Computed values

When Ti12Zn2AlGa (Fm-3, No. 202) is calculated with AM05 (remark: doubtful: it includes the strain energy of another functional's geometry), the ΔE_mix vs. Pm-3 Ti6ZnGa and Pm-3 Ti6ZnAl is -0.100 meV per atom.
When Cs2MgCrH6 (P-3m1, No. 164) is calculated with LDA, the largest single-site spin moment (m_max) is 1.888 Bohr magnetons.
We ran HSE06 on a neutral native zirconium interstitial (Zr_i) in Zr3Ti4As4 (Immm, No. 71) (33-atom host supercell) and found that its DOS within ~0.4 eV of EF is 0.409 states/eV per atom.
When a neutral oxygen monovacancy (V_O) (site 4 of 4) in CaMg2Ti2O7 (Imm2, No. 44) (24-atom host supercell) is calculated with PBEsol+DMFT, the largest long-lived d-shell local moment in the paramagnetic state is 0.772 Bohr magnetons and the maximum instantaneous local moment of a d shell is 1.408 Bohr magnetons.